Calculated properties

GeSi$_{7}$ [P-4m2, tetragonal]
functional: SevenNet-0 (machine-learned potential)
second-order elastic constant C$_{44}$: 50.01 GPa
polycrystalline Poisson's ratio ν (Hill average): 0.284
Vickers hardness (empirical model): 6.749 GPa
polycrystalline longitudinal sound velocity: 7.418 km s⁻¹
speed of sound (shear waves, polycrystal): 4.075 km s⁻¹
elastic-constant Debye temperature T$_{D}$: 492.1 K

ZnAg [Pm-3m, cubic], lattice fixed to that of CuZn
functional: DFT (LDA)
second-order elastic constant C$_{44}$: 195.0 GPa
polycrystalline Poisson's ratio ν (Hill average): 0.393

CsCl-type CdSc
functional: DFT-r2SCAN
second-order elastic constant C$_{44}$: 63.34 GPa
polycrystalline Poisson's ratio ν (Hill average): 0.278
polycrystalline longitudinal sound velocity: 4.578 km s⁻¹
speed of sound (shear waves, polycrystal): 2.540 km s⁻¹
elastic-constant Debye temperature T$_{D}$: 300.9 K

ZnHgSe$_{2}$ [P3m1, trigonal]
functional: Stillinger-Weber (force field)
second-order elastic constant C$_{44}$: 17.41 GPa
polycrystalline Poisson's ratio ν (Hill average): 0.331
polycrystalline longitudinal sound velocity: 3.573 km s⁻¹
speed of sound (shear waves, polycrystal): 1.797 km s⁻¹
elastic-constant Debye temperature T$_{D}$: 204.4 K

PdPtRb$_{4}$C$_{4}$ [P-3m1, trigonal]
functional: PET-OMat-S (machine-learned potential)
second-order elastic constant C$_{44}$: 5.03 GPa

bcc potassium
functional: DFT-PBE
second-order elastic constant C$_{44}$: 2.74 GPa
polycrystalline Poisson's ratio ν (Hill average): 0.346
measured: C44 1.88 GPa (cubic, single crystal, 295 K), Poisson's ratio 0.35 (bcc, 298 K, annealed)

Pr2MnN2Cl2 [I4/mmm]
functional: MACE-MPA-0 (machine-learned potential)
second-order elastic constant C$_{44}$: 20.45 GPa
polycrystalline Poisson's ratio ν (Hill average): 0.251
polycrystalline longitudinal sound velocity: 4.320 km s⁻¹
speed of sound (shear waves, polycrystal): 2.491 km s⁻¹
elastic-constant Debye temperature T$_{D}$: 313.6 K

sodium arsenide (Na$_{3}$As) [P6$_{3}$/mmc, hexagonal]
functional: DFT-PBEsol
second-order elastic constant C$_{44}$: 10.30 GPa
polycrystalline Poisson's ratio ν (Hill average): 0.253
polycrystalline longitudinal sound velocity: 4.184 km s⁻¹
speed of sound (shear waves, polycrystal): 2.407 km s⁻¹
elastic-constant Debye temperature T$_{D}$: 273.0 K

Al$_{3}$Ga$_{2}$Sb$_{2}$As$_{3}$ [R3m, rhombohedral]
functional: PET-MAD-S 1.6 (machine-learned potential)
second-order elastic constant C$_{44}$: 31.81 GPa

Sn$_{4}$S$_{7}$Se [R3m, rhombohedral]
functional: PET-MAD-S 1.6 (machine-learned potential)
second-order elastic constant C$_{44}$: 25.07 GPa
polycrystalline Poisson's ratio ν (Hill average): 0.248
polycrystalline longitudinal sound velocity: 4.296 km s⁻¹
speed of sound (shear waves, polycrystal): 2.486 km s⁻¹
elastic-constant Debye temperature T$_{D}$: 284.8 K

LuAl2GaO6 [R3]
functional: DFT-PBEsol
second-order elastic constant C$_{44}$: 90.63 GPa
polycrystalline Poisson's ratio ν (Hill average): 0.297
polycrystalline longitudinal sound velocity: 6.976 km s⁻¹
speed of sound (shear waves, polycrystal): 3.746 km s⁻¹
elastic-constant Debye temperature T$_{D}$: 579.5 K

HgMgSeTe [P3m1, trigonal]
functional: PET-OMat-S (machine-learned potential)
second-order elastic constant C$_{44}$: 11.41 GPa
polycrystalline Poisson's ratio ν (Hill average): 0.336
polycrystalline longitudinal sound velocity: 3.151 km s⁻¹
speed of sound (shear waves, polycrystal): 1.566 km s⁻¹
elastic-constant Debye temperature T$_{D}$: 165.0 K